According to harmonic transition-state theory on r²SCAN+rVV10//rev-vdW-DF2, the reaction Rh(EtCp)(chd)* → Rh(EtCp)* + chd* on Rh(211) precovered with 7.9 NH per nm² (1.78 nm² cell, chd: 1,3-cyclohexadiene) (remark: the same calculation in rev-vdW-DF2 missed its lab check on clean surfaces' barriers; the slab's lower magnetic state isn't used; may be too fast, as any rise to the separated fragments isn't counted) has a log₁₀ of the forward rate constant k$_{f}$ (s⁻¹) at 200 °C of 4.9, a log₁₀ of the forward rate constant k$_{f}$ (s⁻¹) at 300 °C of 6.0 and a log₁₀ of the forward rate constant k$_{f}$ (s⁻¹) at 400 °C of 6.8.
At the harmonic transition-state theory on optB88-vdW//rev-vdW-DF2 level, the reaction Ir(C2H4)2(acac)* → Ir(C2H4)(acac)* + C2H4* on Ir(111) precovered with 5.6 CO per nm² (1.61 nm² cell, acac: acetylacetonate) (remark: the same calculation in rev-vdW-DF2 missed its lab check on clean surfaces' barriers; may be too fast, as any rise to the separated fragments isn't counted) shows a log₁₀ of the forward rate constant k$_{f}$ (s⁻¹) at 200 °C of 6.3, a log₁₀ of the forward rate constant k$_{f}$ (s⁻¹) at 300 °C of 7.5, a log₁₀ of the forward rate constant k$_{f}$ (s⁻¹) at 400 °C of 8.4 and a base-10 logarithm of the reaction probability per incident gas molecule at 300 °C, if not blocked by the layer of 0.0.
According to harmonic transition-state theory on RPBE//rev-vdW-DF2, the reaction AlH3(N(CH3)3)* → AlH3* + N(CH3)3* on Ru(0001) precovered with 3.1 Me-amd per nm² (1.59 nm² cell, Me-amd: N,N'-dimethylacetamidinate) (remark: the barrier may be too high, as the path starts above the reactants' lowest state; may be too fast, as any rise to the separated fragments isn't counted; the reactant is unbound in this method, so this means little) has a log₁₀ of the forward rate constant k$_{f}$ (s⁻¹) at 200 °C of 5.4, a log₁₀ of the forward rate constant k$_{f}$ (s⁻¹) at 300 °C of 6.8 and a log₁₀ of the forward rate constant k$_{f}$ (s⁻¹) at 400 °C of 7.8.